Computed values

BiAgCa2Te4 (space group Cmmm, No. 65) was studied in r2SCAN+rVV10, where its E_f equals -1.0 eV/atom.
Within HSE06+D3, Na4SrBi2 (space group Fd-3m) is found to have an average volume per atom of 29 Å3/atom.
Within r2SCAN, Zn2CaSi4As6 (space group P3, No. 143) is found to have an E_f of -0.1 eV/atom.
Ti8N7 (space group Fm-3m, No. 225) was studied in r2SCAN, where its r2SCAN resistivity of a square wire of width 8 nm at 300 K equals 58.0 μΩ cm.